Nb3CN2 in No. 155 was studied in HISS, where its electronic density of states near the Fermi level (within about 0.4 eV) equals 0.276 states/eV per atom. Within GGA-PBEsol, substitutional oxygen on the nitrogen site in Ca4N2ClI in No. 166 (on 1 of 8 sublattice sites) is found to have an energy of substitution of -2.51 eV. the (010) chromium sesquioxide surface in No. 71 (d_slab = 5.8 Å) was studied in SOGGA (remark: not the ground state), where its largest on-site spin moment equals 2.886 μ_B. Within r²SCAN+D3(BJ), Hf2TaSe3Te3 in Cm is found to have a cell parameter a of 14.74 angstrom, a b of 3.762 angstrom, a length of lattice vector c of 9.302 angstrom, a theoretical density of 7.894 g/cm³, a mean nearest-neighbour distance of 2.694 angstrom and a β (conventional cell) of 109.2 °.